First-principles data

We ran HSE06 on Sn2Ge4SiC (space group Fmm2) and found that its lowest optical phonon frequency at Γ (imaginary shown as negative) is 83.42 cm-1.
We ran r2SCAN on tetragonal Ag1 Al3 As2 Te2 (space group P-4m2) (+1.6% (100) biaxial strain) and found that its lowest optical phonon frequency at Γ (imaginary shown as negative) is 34.48 cm-1.